PbBi in P4/mmm (-2% biaxial strain in the (110) plane) was studied in PBE (remark: doubtful), where its strain energy equals 2.443 meV per atom.

B4P2AsSb in Pmm2 (+2% uniaxial strain along [001], other dimensions held) was studied in LDA, where its strain energy equals 4.591 meV per atom and its uniaxial stress (+ tensile, − compressive) equals 5.767 GPa.

Within SevenNet-l3i5 (machine-learned potential), NiAu in C2/m (-3% biaxial strain in the (100) plane) is found to have a strain energy of 23.25 meV per atom and a mean in-plane stress (negative in compression) of -8.951 GPa.

Within PBEsol, Mg3ZnS3Se in Pmm2 (-3% biaxial strain in the (001) plane) is found to have a strain energy of 7.683 meV per atom and a mean in-plane stress (negative in compression) of -1.851 GPa.

InGa4AlP6 in R3 (-2% biaxial strain in the (0001) plane) was studied in r2SCAN+D3(BJ), where its strain energy equals 11.05 meV per atom and its mean in-plane stress (negative in compression) equals -4.332 GPa.

Within PBEsol, AgNO3 in R3c (+1% uniaxial strain along [0001]) is found to have a strain energy of -0.002 meV per atom and a uniaxial stress (+ tensile, − compressive) of 0.188 GPa.

Within BKS (force field), silicon dioxide in P6_222 (-2% biaxial strain in the (10-10) plane) is found to have a strain energy of 8.022 meV per atom and a mean in-plane stress (negative in compression) of -4.650 GPa.

Within EAM (force field), hcp gold (-0.5% biaxial strain in the (11-20) plane) is found to have a strain energy of 0.387 meV per atom and a mean in-plane stress (negative in compression) of -0.688 GPa.

Within PET-OMat-S (machine-learned potential), Cd2SSe in I2_12_12_1 (+2% biaxial strain in the (001) plane, other dimensions held) is found to have a strain energy of 6.872 meV per atom and a mean in-plane stress (negative in compression) of 1.883 GPa.

W3MoSe8 in Imm2 (-0.8% biaxial strain in the (010) plane) was studied in MACE-MPA-0+D3(BJ) (machine-learned potential), where its strain energy equals 1.823 meV per atom and its mean in-plane stress (negative in compression) equals -1.792 GPa.

CaMgCl4 in C2/m (-1% uniaxial strain along [010]) was studied in PBE+D3, where its strain energy equals 0.390 meV per atom and its uniaxial stress (+ tensile, − compressive) equals -0.487 GPa.

Zn5Se2Te3 in I-4m2 (+1.5% uniaxial strain along [001]) was studied in PET-OMat-S+D3(BJ) (machine-learned potential), where its strain energy equals 0.710 meV per atom and its uniaxial stress (+ tensile, − compressive) equals 0.592 GPa.

InAlAsSb in P3m1 (-3% uniaxial strain along [11-20]) was studied in MACE-MPA-0 (machine-learned potential), where its strain energy equals 4.287 meV per atom and its uniaxial stress (+ tensile, − compressive) equals -1.548 GPa.

Within PET-OMAD-S (machine-learned potential), Hf2TiN3 in C2/m (-3% uniaxial strain along [001], other dimensions held) is found to have a strain energy of 14.45 meV per atom and a uniaxial stress (+ tensile, − compressive) of -14.88 GPa.

rock-salt zirconium mononitride in Fm-3m (+1.5% biaxial strain in the (001) plane) was studied in PET-MAD-S 1.6 (machine-learned potential), where its strain energy equals 8.616 meV per atom and its mean in-plane stress (negative in compression) equals 7.263 GPa.

Within GFN1-xTB (tight binding), GeSi2N4 in Cc (+2% biaxial strain in the (001) plane) is found to have a strain energy of 9.147 meV per atom and a mean in-plane stress (negative in compression) of 6.579 GPa.

A nanosheet of HfZr2S6 (+3% uniaxial strain in its plane, at right angles to a shortest lattice vector, other dimensions held) was studied in SevenNet-0 (machine-learned potential), where its strain energy equals 6.777 meV per atom and its in-plane uniaxial stress (+ tensile, − compressive) equals 1.814 N/m.

Within PET-MAD-S 1.6 (machine-learned potential), Rb4PtPdC4 in P-3m1 (+3% biaxial strain in the (0001) plane, other dimensions held) is found to have a strain energy of 8.544 meV per atom and a mean in-plane stress (negative in compression) of 1.598 GPa.

Al4TeSe2S in P3m1 (+1.5% biaxial strain in the (0001) plane, other dimensions held) was studied in LDA, where its strain energy equals 4.149 meV per atom and its mean in-plane stress (negative in compression) equals 1.728 GPa.

Within PET-OMat-S (machine-learned potential), a nanosheet of SbNbTe4 (+3% uniaxial strain in its plane, at right angles to a shortest lattice vector, other dimensions held) is found to have a strain energy of 2.956 meV per atom and an in-plane uniaxial stress (+ tensile, − compressive) of 0.713 N/m.

Pb2SSe in R-3m (+1.5% biaxial strain in the (0001) plane) was studied in PBEsol, where its strain energy equals 2.818 meV per atom and its mean in-plane stress (negative in compression) equals 1.133 GPa.

In6PAs5 in Pm (+3% shear strain between [001] and [100]) was studied in PBE+D4, where its strain energy equals 1.720 meV per atom and its σ_shear equals 0.654 GPa.

Within PBEsol, GeSiO4 in Cmmm (+2.25% shear strain between [001] and [100]) is found to have a strain energy of 2.863 meV per atom and a σ_shear of 4.756 GPa.

In5GaAs6 in Cm (+3.6% biaxial strain in the (001) plane, other dimensions held) was studied in AM05, where its strain energy equals 27.74 meV per atom and its mean in-plane stress (negative in compression) equals 4.075 GPa.

A nanosheet of Sb2SeTe2 (+1% uniaxial strain along a shortest lattice vector, other dimensions held) was studied in MACE-MPA-0 (machine-learned potential), where its strain energy equals 0.465 meV per atom and its in-plane uniaxial stress (+ tensile, − compressive) equals 0.469 N/m.

delta-titanium mononitride (+1.6% uniaxial strain along [111], other dimensions held) was studied in GFN1-xTB (tight binding), where its strain energy equals 2.967 meV per atom and its uniaxial stress (+ tensile, − compressive) equals 5.757 GPa.

Within rVV10, GeBi4Te7 in P-3m1 (-0.75% uniaxial strain along [1-100]) is found to have a strain energy of 0.290 meV per atom and a uniaxial stress (+ tensile, − compressive) of -0.363 GPa.

Within PBEsol, dolomite-type BaB2TiO6 (+2% uniaxial strain along [0001]) is found to have a strain energy of 0.608 meV per atom and a uniaxial stress (+ tensile, − compressive) of 1.086 GPa.

Within MEAM (force field), MnFe2Ni9 in P-3m1 (+0.75% biaxial strain in the (0001) plane) is found to have a strain energy of 1.323 meV per atom and a mean in-plane stress (negative in compression) of 2.469 GPa.

W3MoO12 in P4/mmm (+2% biaxial strain in the (110) plane, other dimensions held) was studied in PET-OMat-S (machine-learned potential), where its strain energy equals 17.49 meV per atom and its mean in-plane stress (negative in compression) equals 9.250 GPa.

ZrTa2Si6 in C222 (-1.6% biaxial strain in the (010) plane) was studied in SevenNet-l3i5 (machine-learned potential), where its strain energy equals 9.037 meV per atom and its mean in-plane stress (negative in compression) equals -6.057 GPa.

Within PET-OMAD-S (machine-learned potential), Al2PAs in R3m (+3% uniaxial strain along [0001], other dimensions held) is found to have a strain energy of 8.504 meV per atom and a uniaxial stress (+ tensile, − compressive) of 4.109 GPa.